Simulation summary

PBEsol + dilute-defect thermodynamics gives MoSi₂ in I4/mmm (0.2 at% Si above stoichiometry) (remark: the same calculation in r2SCAN missed its lab check on diffusion in compounds; a lower path may exist; may not be converged with the cell's size) an effective activation energy at 300 °C of diffusion by the Mo vacancy, formation plus migration (along c) of 7.28 eV, an effective activation energy at 300 °C of diffusion by the Mo antisite-vacancy pair, formation plus migration (along c) of 13.17 eV, an effective activation energy at 300 °C of diffusion by the Si antisite-vacancy pair, formation plus migration (along c) of 6.43 eV, an effective activation energy at 300 °C of diffusion by the divacancy, formation plus migration (along c) of 7.70 eV, an effective activation energy at 300 °C of diffusion by the Mo interstitial, formation plus migration (along c) of 13.43 eV and an effective activation energy at 300 °C of diffusion by the Si interstitial, formation plus migration (along c) of 6.61 eV.